- Hg2Zn5Se2Te5 (R3m, no. 160): PET-OMat-S (machine-learned potential) lowest optical phonon at the zone centre (negative if imaginary) 18.10 cm⁻¹
- Mg2CuAlS4 (I-42m): DFT-PBEsol lowest optical phonon at the zone centre (negative if imaginary) 86.91 cm⁻¹, mean electronic relative permittivity 5.338, long-wavelength refractive index (mean over directions) 2.310, birefringence (extraordinary less ordinary index) -0.081
- LuInOSe2 (P4/nmm, no. 129): MACE-MPA-0 (machine-learned potential) lowest optical phonon at the zone centre (negative if imaginary) 24.98 cm⁻¹
- Mg3HgSSe3 (Pm, no. 6): DFT-PBEsol lowest optical phonon at the zone centre (negative if imaginary) 27.14 cm⁻¹, onset of strong absorption (10 per μm) 2.434 eV, reflectance at 589 nm 22.36 %, refractive index at 589 nm 2.758, extinction coefficient at 589 nm 0.292, refractive index at 193 nm 2.098